Simulation summary

Calculations on Ti on Hf's site next to interstitial N in monoclinic HfO2 (space group P21/c) (net spin 0 μB at charge +3 and 1 μB at charge +2, in a metastable form at charge +3) with DD-r²SCAN + one-dimensional multiphonon theory with HSE06 coupling (remark: the host also self-traps holes; the repulsion is overstated; such values missed their lab check badly, and real capture can be far faster) yield a hole-capture cross section of the +2 charge state at 300 K, direct multiphonon process of 7.3e-21 cm².

With r²SCAN + one-dimensional multiphonon theory with HSE06 coupling, we obtain for a complex of As at the Si position and H at an interstitial site (As_Si–H_i) in 4H-SiC (on the quasi-cubic site of Si, net spin 1 μB at charge +1 and 0 μB at charge 0, in a metastable form at charge 0) (remark: one charge is never the lowest (negative U); such values missed their lab check badly, and real capture can be far faster) a hole-capture cross section of the 0 charge state at 300 K, direct multiphonon process of 3.4e-15 cm².

Calculations on Ge at the Hf position (GeHf) in zircon-type HfSiO4 (net spin 0 μB at charge 0 and 1 μB at charge -1) with DD-r²SCAN + one-dimensional multiphonon theory with HSE06 coupling (remark: one charge is never the lowest (negative U); from an extrapolated curve; such values missed their lab check badly, and real capture can be far faster) yield an electron-capture cross section of the 0 charge state at 300 K, direct multiphonon process of 8e-20 cm².

With r²SCAN + one-dimensional multiphonon theory with HSE06 coupling, we obtain for C on Al's site in alpha-Al2O3 (space group R-3c) (net spin 1 μB at charge 0 and 0 μB at charge -1) (remark: it has rearranged away from the named sites; depends on where the coupling is taken; such values missed their lab check badly, and real capture can be far faster) an electron-capture cross section of the 0 charge state at 300 K, direct multiphonon process of 3e-14 cm².

Calculations on a B vacancy (VB) in h-BN (space group P63/mmc) (net spin 2 μB at charge -1 and 1 μB at charge -2) with HSE06 + one-dimensional multiphonon theory (remark: one vibration describes it poorly; other routes probably dominate; such values missed their lab check badly, and real capture can be far faster) yield a hole-capture cross section of the -2 charge state at 300 K, direct multiphonon process of 2.1e-24 cm², a hole-capture cross section of the -2 charge state at 150 K, direct multiphonon process of 3.8e-24 cm², a hole-capture cross section of the -2 charge state at 450 K, direct multiphonon process of 1.7e-24 cm², a C_p (300 K, direct multiphonon capture, defect charge q = -2 before capture) of 1.5e-17 cm³/s and an apparent activation energy E_σ for hole capture at charge -2, from the cross-section near 300 K of -0.02 eV.

Calculations on a complex of F at the O position and a Ga vacancy (FO–VGa) in β-Ga2O3 (on the Ga site with 4 O neighbours at a mean 1.84 Å and the O site with 3 Ga neighbours at a mean 1.91 Å, net spin 3 μB at charge +1 and 2 μB at charge 0, in a metastable form at charge +1) with DD-r²SCAN + one-dimensional multiphonon theory with HSE06 coupling (remark: the host also self-traps holes; from an extrapolated curve; such values missed their lab check badly, and real capture can be far faster) yield a hole-capture cross section of the 0 charge state at 300 K, direct multiphonon process of 1.1e-14 cm².

With DD-r²SCAN + one-dimensional multiphonon theory with HSE06 coupling, we obtain for Hf on Si's site next to interstitial O in β-Si3N4 (space group P63/m) (net spin 0 μB at charge 0 and 1 μB at charge -1) (remark: a lower electronic state was found; one charge is never the lowest (negative U); the carrier changes its orbital on the way; one vibration describes it poorly; from an extrapolated curve; other routes probably dominate; such values missed their lab check badly, and real capture can be far faster) an electron-capture cross section of the 0 charge state at 300 K, direct multiphonon process of 8.2e-17 cm².

Calculations on Tc at the Zr position (TcZr) in baddeleyite (ZrO2) (net spin 3 μB at charge 0 and 2 μB at charge -1) with DD-r²SCAN + one-dimensional multiphonon theory with HSE06 coupling (remark: from an extrapolated curve; such values missed their lab check badly, and real capture can be far faster) yield an electron-capture cross section of the 0 charge state at 300 K, direct multiphonon process of 9.5e-17 cm².

With HISS + one-dimensional multiphonon theory with HSE06 coupling, we obtain for H at an interstitial site (H_i) in α-quartz GeO2 (space group P3121) (net spin 1 μB at charge 0 and 0 μB at charge -1) (remark: one charge is never the lowest (negative U); one vibration describes it poorly; other routes probably dominate; depends on where the coupling is taken; such values missed their lab check badly, and real capture can be far faster) a hole-capture cross section of the -1 charge state at 300 K, direct multiphonon process of 1.7e-22 cm².

Calculations on a complex of P at the Ge position and a Si vacancy (PGe–VSi) in zinc-blende Si0.5Ge0.5 (an ordered alloy, net spin 1 μB at charge 0 and 2 μB at charge -1) with r²SCAN + one-dimensional multiphonon theory with HSE06 coupling (remark: the spin is unsure; other routes probably dominate; such values missed their lab check badly, and real capture can be far faster) yield an electron-capture cross section of the 0 charge state at 300 K, direct multiphonon process of 7.2e-20 cm².

With HSE06 + one-dimensional multiphonon theory, we obtain for a complex of a substitutional S atom and F at an interstitial site (S_Ge–F_i) in Ge-I (net spin 1 μB at charge 0 and 0 μB at charge -1) (remark: one charge is never the lowest (negative U); it has rearranged away from the named sites; one vibration describes it poorly; from an extrapolated curve; such values missed their lab check badly, and real capture can be far faster) a hole-capture cross section of the -1 charge state at 300 K, direct multiphonon process of 1.3e-14 cm², a hole-capture cross section of the -1 charge state at 150 K, direct multiphonon process of 1.5e-14 cm², a hole-capture cross section of the -1 charge state at 450 K, direct multiphonon process of 9.7e-15 cm², a C_p (300 K, direct multiphonon capture, defect charge q = -1 before capture) of 2.4e-07 cm³/s and an apparent activation energy E_σ for hole capture at charge -1, from the cross-section near 300 K of -0.01 eV.

With HISS + one-dimensional multiphonon theory with HSE06 coupling, we obtain for Au at the Ti position (AuTi) in rutile (TiO2) (net spin 1 μB at charge 0 and 0 μB at charge -1, in a metastable form at charge 0 and -1) (remark: one charge is never the lowest (negative U); depends on the cell's size; the host also self-traps holes; a lower state was found; other routes probably dominate; depends on where the coupling is taken; such values missed their lab check badly, and real capture can be far faster) a hole-capture cross section of the -1 charge state at 300 K, direct multiphonon process of 1.5e-22 cm².

Calculations on an Al-on-N antisite (AlN) in wurtzite AlN (space group P63mc) (net spin 1 μB at charge -1 and 0 μB at charge -2) with HSE06 + one-dimensional multiphonon theory (remark: other routes probably dominate; depends on where the coupling is taken; such values missed their lab check badly, and real capture can be far faster) yield an electron-capture cross section of the -1 charge state at 300 K, direct multiphonon process of 9.6e-21 cm², an electron-capture cross section of the -1 charge state at 150 K, direct multiphonon process of 2.1e-21 cm², an electron-capture cross section of the -1 charge state at 450 K, direct multiphonon process of 1.9e-20 cm², a C_n (300 K, direct multiphonon capture, defect charge q = -1 before capture) of 2e-13 cm³/s and a thermal activation energy of σ_n near 300 K, electron capture at q = -1 of 0.05 eV.

Calculations on vanadium at the Si position in sinoite (Si2N2O) (net spin 0 μB at charge +1 and 1 μB at charge 0) with HISS + one-dimensional multiphonon theory with HSE06 coupling (remark: depends on where the coupling is taken; such values missed their lab check badly, and real capture can be far faster) yield a hole-capture cross section of the 0 charge state at 300 K, direct multiphonon process of 1.6e-19 cm².

Calculations on a complex of Li at the Ga position and F at an interstitial site (Li_Ga–F_i) in wurtzite GaN (net spin 1 μB at charge -2 and 0 μB at charge -3) with HISS + one-dimensional multiphonon theory with HSE06 coupling (remark: the pair isn't bound at some charges; such values missed their lab check badly, and real capture can be far faster) yield an electron-capture cross section of the -2 charge state at 300 K, direct multiphonon process of 1.3e-18 cm².

Calculations on Zr on Si's site next to a vacancy of O in alpha-quartz SiO2 (space group P3221) (net spin 0 μB at charge 0 and 1 μB at charge -1) with DD-r²SCAN + one-dimensional multiphonon theory with HSE06 coupling (remark: from an extrapolated curve; such values missed their lab check badly, and real capture can be far faster) yield an electron-capture cross section of the 0 charge state at 300 K, direct multiphonon process of 7.1e-18 cm².

With HSE06 + one-dimensional multiphonon theory, we obtain for a complex of W at the In position and a Zn vacancy (WIn–VZn) in InGaZnO4 (space group P2/m) (with its cations ordered, on the In site with 6 O neighbours at a mean 2.19 Å, net spin 1 μB at charge +2 and 0 μB at charge +1) (remark: the carrier changes its orbital on the way; other routes probably dominate; such values missed their lab check badly, and real capture can be far faster) an electron-capture cross section of the +2 charge state at 300 K, direct multiphonon process of 8.2e-20 cm², an electron-capture cross section of the +2 charge state at 150 K, direct multiphonon process of 9.7e-21 cm², an electron-capture cross section of the +2 charge state at 450 K, direct multiphonon process of 4.2e-19 cm², a C_n (300 K, direct multiphonon capture, defect charge q = +2 before capture) of 1.9e-12 cm³/s and a thermal activation energy of σ_n near 300 K, electron capture at q = +2 of 0.10 eV.

Calculations on P at the O position (PO) in B4 ZnO (net spin 1 μB at charge +2 and 0 μB at charge +1) with HSE06 + one-dimensional multiphonon theory (remark: one charge is never the lowest (negative U); from an extrapolated curve; depends on where the coupling is taken; such values missed their lab check badly, and real capture can be far faster) yield a hole-capture cross section of the +1 charge state at 300 K, direct multiphonon process of 9.1e-19 cm², a hole-capture cross section of the +1 charge state at 150 K, direct multiphonon process of 1e-19 cm², a hole-capture cross section of the +1 charge state at 450 K, direct multiphonon process of 2.5e-18 cm², a C_p (300 K, direct multiphonon capture, defect charge q = +1 before capture) of 8.1e-12 cm³/s and an apparent activation energy E_σ for hole capture at charge +1, from the cross-section near 300 K of 0.07 eV.

With HISS + one-dimensional multiphonon theory with HSE06 coupling, we obtain for a complex of Sc at the Hf position and an O vacancy (ScHf–VO) in ordered Hf0.5Zr0.5O2 (space group Pc) (on the O site with 2 Hf + 1 Zr neighbours at a mean 2.11 Å, net spin 1 μB at charge +2 and 0 μB at charge +1) (remark: the host also self-traps holes; such values missed their lab check badly, and real capture can be far faster) a hole-capture cross section of the +1 charge state at 300 K, direct multiphonon process of 1.3e-16 cm².

With HISS + one-dimensional multiphonon theory with HSE06 coupling, we obtain for Cr on La's site in hexagonal La2O3 (space group P-3m1) (net spin 2 μB at charge +1 and 3 μB at charge 0) (remark: the host also self-traps holes; such values missed their lab check badly, and real capture can be far faster) a hole-capture cross section of the 0 charge state at 300 K, direct multiphonon process of 5.2e-19 cm².

With DD-r²SCAN + one-dimensional multiphonon theory with HSE06 coupling, we obtain for a complex of F at the O position and an In vacancy (FO–VIn) in bixbyite In2O3 (space group Ia-3) (on the In site with 6 O neighbours at a mean 2.19 Å, net spin 1 μB at charge -1 and 0 μB at charge -2) (remark: one charge is never the lowest (negative U); other routes probably dominate; such values missed their lab check badly, and real capture can be far faster) an electron-capture cross section of the -1 charge state at 300 K, direct multiphonon process of 1.3e-18 cm².

With HSE06 + one-dimensional multiphonon theory, we obtain for W on Ga's site in zinc-blende GaAs (space group F-43m) (net spin 2 μB at charge +1 and 1 μB at charge 0) (remark: the spin is unsure; from an extrapolated curve; other routes probably dominate; such values missed their lab check badly, and real capture can be far faster) an electron-capture cross section of the +1 charge state at 300 K, direct multiphonon process of 2.4e-23 cm², an electron-capture cross section of the +1 charge state at 150 K, direct multiphonon process of 1.2e-24 cm², an electron-capture cross section of the +1 charge state at 450 K, direct multiphonon process of 2.1e-22 cm², a C_n (300 K, direct multiphonon capture, defect charge q = +1 before capture) of 1.2e-15 cm³/s and a thermal activation energy of σ_n near 300 K, electron capture at q = +1 of 0.13 eV.

Calculations on Sc at the Zn position (ScZn) in cubic ZnS (net spin 0 μB at charge +1 and 1 μB at charge 0) with HISS + one-dimensional multiphonon theory with HSE06 coupling (remark: other routes probably dominate; such values missed their lab check badly, and real capture can be far faster) yield an electron-capture cross section of the +1 charge state at 300 K, direct multiphonon process of 2.2e-20 cm².

Calculations on a Sb vacancy (VSb) in zinc-blende GaSb (net spin 1 μB at charge 0 and 0 μB at charge -1) with r²SCAN + one-dimensional multiphonon theory with HSE06 coupling (remark: one charge is never the lowest (negative U); the same atoms are lower as another defect; one vibration describes it poorly; from an extrapolated curve; such values missed their lab check badly, and real capture can be far faster) yield a hole-capture cross section of the -1 charge state at 300 K, direct multiphonon process of 2.9e-14 cm².

With r²SCAN + one-dimensional multiphonon theory with HSE06 coupling, we obtain for a complex of a substitutional Bi atom and a substitutional S atom (BiSi–SSi) in diamond cubic Si (space group Fd-3m) (net spin 0 μB at charge +1 and 1 μB at charge 0) (remark: it has rearranged away from the named sites; depends on the cell's size; from an extrapolated curve; other routes probably dominate; such values missed their lab check badly, and real capture can be far faster) an electron-capture cross section of the +1 charge state at 300 K, direct multiphonon process of 2.7e-14 cm².